Computed values

Ba2SO (space group P4/mmm) by PBEsol (remark: doubtful: the cell and its end members may not have kept one structure) → energy relative to the composition-weighted average of BaO and BaS in their Fm-3m forms 215.6 meV atom⁻¹